Simulation summary

Within r2SCAN+rVV10, BaZn₂O₃ in Cmc2₁ is found to have an electron DOS mass of 0.32 m_e, a m*_DOS,h of 4.94 m_e, a minimum interband spacing to the next-higher band over near-edge electron states of 1.37 eV, an effective electron mass mn* in the direction of lowest mass of 0.32 m_e, a heaviest principal electron mass of 0.33 m_e and an energy of the lowest opposite-spin conduction state above the conduction band minimum of 0.00 eV.

InGaO3 in R-3 was studied in r2SCAN, where its magnetization M equals 0.00 μB/atom.

The (101̄0) face of Hf₅ZrN₆ in P3m1 was studied in the study of adsorption in HSE06+D4 (starting from r2SCAN's structures) (remark: on one of two sides that nearly tie), where its adsorption energy ΔE_H calculated with HSE06+D4 equals -0.97 eV and its ΔE_H* − ΔE_N* at the HSE06-D4 level equals 0.09 eV.

Ni₂Ga₃Ge in R3m was studied in r2SCAN, where its magnetization M equals 0.00 μB/atom.